Task: estimate the r2SCAN+rVV10 result for a (201) slab of nitryl fluoride (NO2F) (space group No. 36).
Answer: γ_surf 0.15 J m⁻²

Q: What does DFT (r2SCAN) give for the (10-11) surface of Cd6InSb4I3 (space group R3)?
A: The γ_surf is 0.28 J m⁻².

Task: estimate the DFT (r2SCAN) result for Bi3S4Cl(01-12) surface (space group No. 160) (remark: perhaps lowered by a distortion).
Answer: γ_surf 0.32 J m⁻²

Q: What does DFT (r2SCAN) give for NaCoPtO4(001) surface (space group No. 91) (nonmagnetic calculation)?
A: The γ_surf is 1.39 J m⁻².

Task: estimate the r2SCAN+rVV10 result for Cs3BiTe3(100) surface (space group No. 62).
Answer: γ_surf 0.22 J m⁻²

Q: What does DFT (r2SCAN) give for Tl2Sr2O5(130) surface (space group No. 36)?
A: The γ_surf is 0.56 J m⁻².

Task: estimate the DFT (r2SCAN) result for AgGaSi2P4(211) surface (space group No. 82) (remark: may be polar).
Answer: γ_surf 0.95 J m⁻²

Q: What does DFT (r2SCAN) give for Co7Ni8Ga(110) surface (space group No. 139)?
A: The γ_surf is 2.38 J m⁻².

Q: What does DFT (r2SCAN) give for TlRhSe2(0001) surface (space group No. 166) (same orientation, cut at a different position)?
A: The γ_surf is 0.44 J m⁻².

Q: What does DFT (r2SCAN) give for Tc3N2(0001) surface (space group No. 166)?
A: The γ_surf is 1.78 J m⁻².

Q: What does DFT (r2SCAN) give for a (110) slab of magnesium germanium arsenide (MgGeAs2) (space group No. 33) (remark: may be polar)?
A: The γ_surf is 0.67 J m⁻².

Q: What does r2SCAN+rVV10 give for InTe3(100) surface (space group No. 229)?
A: The γ_surf is 0.32 J m⁻².

Q: What does DFT (r2SCAN) give for the (001) surface of Cu2CdSiTeS3 (space group Cm) (remark: may be polar)?
A: The γ_surf is 0.83 J m⁻².

Task: estimate the DFT (r2SCAN) result for Ni2InO4(331) surface (space group No. 227).
Answer: γ_surf 1.40 J m⁻²

Q: What does r2SCAN+rVV10 give for La3RuON4(101) surface (space group No. 127)?
A: The γ_surf is 0.41 J m⁻².

Q: What does DFT (r2SCAN) give for Mg4Cd2SeS5(10-10) surface (space group No. 156)?
A: The γ_surf is 0.52 J m⁻².

Q: What does DFT (r2SCAN) give for CoCrO3(01-12) surface (space group No. 148)?
A: The γ_surf is 1.65 J m⁻².

Task: estimate the DFT (r2SCAN) result for InSbO3(001) surface (space group No. 62).
Answer: γ_surf 0.26 J m⁻²

Q: What does DFT (r2SCAN) give for the (10-11) surface of MnFe6Ge2 (space group P-3m1)?
A: The γ_surf is 2.02 J m⁻².

Q: What does r2SCAN+rVV10 give for CsCuScTe3(152) surface (space group No. 63)?
A: The γ_surf is 0.43 J m⁻².

Q: What does DFT (r2SCAN) give for Ra3Sn(010) surface (space group No. 62)?
A: The γ_surf is 0.32 J m⁻².

Task: estimate the DFT (r2SCAN) result for the (103) surface of Na4Li3Se (space group P4/nmm) (remark: perhaps lowered by a distortion).
Answer: γ_surf 0.26 J m⁻²

Q: What does DFT (PBEsol) give for the (111) surface of TiNbRu4Ga2 (space group P4/mmm)?
A: The γ_surf is 2.74 J m⁻².

Q: What does DFT (r2SCAN) give for BeS3(211) surface (space group No. 217) (remark: may be polar)?
A: The γ_surf is 0.32 J m⁻².